Calculated properties

MgCr4O8 in F-43m (spins ferromagnetic) was studied in DFT-PBE, where its lattice parameter a equals 8.338 Å, its theoretical density equals 4.128 g/cm^3 and its average nearest-neighbor distance ⟨dNN⟩ equals 1.949 Å.